DFT results

Within hybrid DFT (HSE06), a (1 0 0)-oriented surface of CaZnPtGe<sub>2</sub> (space group I-4m2, tetragonal) (film thickness 6.2 Å) (remark: doubtful: it includes the strain energy of another functional's geometry) is found to have a surface energy per unit area of 1.01 J/m². Within DFT (r2SCAN), a (1 1 0)-oriented surface of Mg<sub>2</sub>Au<sub>3</sub>Bi (space group P4/mmm, tetragonal) (film thickness 7.1 Å) is found to have a surface energy per unit area of 0.67 J/m². A (0 1 0)-oriented surface of Cs<sub>2</sub>AgCuO<sub>4</sub> (space group Amm2, orthorhombic) (film thickness 5.2 Å) was studied in hybrid DFT (HSE06), where its surface energy per unit area equals 0.11 J/m². A (0 1 0)-oriented surface of FeAuSb<sub>4</sub> (space group P2<sub>1</sub>/c, monoclinic) (film thickness 6.4 Å) was studied in hybrid DFT (HSE06) (remark: doubtful: it includes the strain energy of another functional's geometry), where its surface energy per unit area equals 0.41 J/m². A (1 0 0)-oriented surface of Fe<sub>7</sub>Ga<sub>3</sub> (space group C2/m, monoclinic) (film thickness 12.7 Å) was studied in hybrid DFT (HSE06) (remark: doubtful: it includes the strain energy of another functional's geometry), where its surface energy per unit area equals 1.72 J/m². A (11-20)-oriented surface of Hf<sub>4</sub>AlC<sub>2</sub>Se (space group P-6m2, hexagonal) (film thickness 6.6 Å) was studied in DFT-PBEsol, where its surface energy per unit area equals 2.36 J/m². Within r2SCAN+SOC, a (10-10)-oriented surface of La<sub>2</sub>Pd<sub>6</sub>Sn (space group P-3m1, trigonal) (film thickness 9.9 Å) is found to have a surface energy per unit area of 1.27 J/m². A (0 1 0)-oriented surface of SrAg<sub>2</sub>InGa (space group Imm2, orthorhombic) (film thickness 4.5 Å) was studied in hybrid DFT (HSE06) (remark: doubtful: it includes the strain energy of another functional's geometry), where its surface energy per unit area equals 0.75 J/m².